Simulation summary

Calculations on BiMoO4Cl (C2/m) with DFT (r2SCAN) yield an electron effective mass in a direction tilted 9 degrees from the c axis of 1.1 m_0, a me*[010] of 1.4 m_0 and a CB effective mass me* at 9° from the a* direction of 6.2 m_0.
With DFT (r2SCAN), we obtain for K5TlMo4O16 (P2/m) a mean net atomic charge of K from Bader analysis of 0.88 e, a mean net atomic charge of Tl from Bader analysis of 1.75 e, a mean net atomic charge of Mo from Bader analysis of 2.70 e and a mean net atomic charge of O from Bader analysis of -1.06 e.
Calculations on Ti2PdZn2 (Cmmm) with DFT (r2SCAN) yield a net magnetization of 0.00 Bohr magnetons per atom.
Calculations on Ba2Ti3O8 (C2/m) with r²SCAN shifted to the HSE06 gap yield a threshold energy for direct absorption of 1 per micrometer of 4.61 eV, a calculated absorption threshold measured from the band-gap energy of 0.29 eV, a threshold energy for direct absorption of 10 per micrometer of 4.77 eV, an α at 589 nm (direct transitions only) of 0.00 per μm and a maximum theoretical PV efficiency for a 0.5-micrometer-thick absorber (direct absorption only) of 0.0 %.
Calculations on NaSrScCl6 (P-31c) with DFT (r2SCAN) yield an electronic band gap at the r2SCAN level without SOC of 4.29 eV.
Calculations on Y2Pd4Ga3Ge (P-4m2) with DFT (r2SCAN) yield an ε″ (interband, 3 eV) of 7.4 and an ε″ (interband, 5 eV) of 6.9.
With DFT (r2SCAN), we obtain for Nb15Mo (Cmmm) an average Bader volume per Nb atom of 17.7 Å^3 and an average Bader volume per Mo atom of 19.7 Å^3.
Calculations on SrAg2Au (R3m) with DFT (r2SCAN) yield an average Bader volume per Sr atom of 20.4 Å^3, an average Bader volume per Ag atom of 24.3 Å^3 and an average Bader volume per Au atom of 29.5 Å^3.
With r²SCAN+rVV10, we obtain for C14H20N2O2S (P-1) a mean net atomic charge of C from Bader analysis of 0.00 e, a mean net atomic charge of H from Bader analysis of 0.07 e, a mean net atomic charge of O from Bader analysis of -1.40 e, a mean net atomic charge of N from Bader analysis of -0.87 e and a mean net atomic charge of S from Bader analysis of 3.19 e.
With r²SCAN+rVV10, we obtain for ZnN4H8Te (P21) an electron effective mass in a direction tilted 5 degrees from the c axis of 0.55 m_0, a me*[010] of 0.74 m_0 and a CB effective mass me* at 5° from the a* direction of 1.1 m_0.
With DFT (r2SCAN), we obtain for Sc5HfIn6 (Immm) a DOS(EF) (with SOC) of 0.52 per eV per atom.
Calculations on Zr3Mn7Fe2 (R-3m) with DFT (r2SCAN) yield a magnetic moment on the iron atom of 1.92 μB.
With DFT (r2SCAN), we obtain for Au5In (C2/m) a Vzz at the In nucleus of -2.15 ×10²¹ V/m², an indium electric field gradient (EFG) asymmetry parameter of 0.07, a magnitude of CQ(In) of 40.2 MHz and a highest In NQR frequency of 6.70 MHz.
With r²SCAN+rVV10, we obtain for C26H24Cl2N8NiO10S2 (P-1) a magnitude of CQ(S) of 25.1 MHz, a highest S NQR frequency of 13.0 MHz, a Vzz at the Cl nucleus of 1.11 ×10²¹ V/m², a chlorine electric field gradient (EFG) asymmetry parameter of 0.28, a magnitude of CQ(Cl) of 2.20 MHz and a highest Cl NQR frequency of 1.11 MHz.
Calculations on K2Sb4O11 (C2/m) with DFT (r2SCAN) yield an energy spacing of the two uppermost valence bands of 0.00 eV.
Calculations on ScGaAl (Immm) with DFT (r2SCAN) yield a CIELAB lightness L* of 76, an a* value of 6, a b* value of -3 and a colour coordinate C* (CIELAB) of 7.
Calculations on AuInS2 (Pccm) with r²SCAN+rVV10 yield a calculated spin-orbit-corrected direct band-gap energy of 1.85 eV.
Calculations on C12H17NS2 (P21) with r²SCAN+rVV10 yield a calculated band gap Eg of 3.00 eV.
Calculations on KCrP2Se3S4 (C2) with r²SCAN+rVV10 yield an effective hole mass mh parallel to [101] of 0.48 m_0 and a b-axis hole mass mh,b of 37 m_0.
With r²SCAN+rVV10, we obtain for ScPuCl6 (C2/m) a net magnetization of 0.62 Bohr magnetons per atom.
With DFT (r2SCAN), we obtain for SrCo3Si7 (R-3c) an ε″ (interband, 3 eV) of 22 and an ε″ (interband, 5 eV) of 16.
With r²SCAN+rVV10, we obtain for C18H33N3O5 (P1) an effective mass of holes at 6° to the a-axis of 3.7 m_0 and a hole effective mass mh* at 8° from the b* axis of 34 m_0.
Calculations on Sr3Ag4Si4 (Immm) with DFT (r2SCAN) yield a free-carrier plasma frequency of 4.05 eV, a vF,rms of 5.91 ×10⁵ m/s, a ρ0λ product of 18.5 ×10⁻¹⁶ Ω m², a ħω_p,min of 3.80 eV, a ħω_p (max) of 4.36 eV and a resistivity scaling figure of merit ρλ for the best axis of 16.5 ×10⁻¹⁶ Ω m².
Calculations on Cs3SbAt (C2/m) with r²SCAN+rVV10 yield an occupation n_5p per Cs atom of 6.0, a cesium 5p band centre (filled states only, valence band top at zero) of -10.30 eV, an occupation n_5s per Sb atom of 1.8, an antimony 5s band centre (filled states only, valence band top at zero) of -7.89 eV, an occupation n_5p per Sb atom of 4.4 and an antimony 5p band centre (filled states only, valence band top at zero) of -1.07 eV.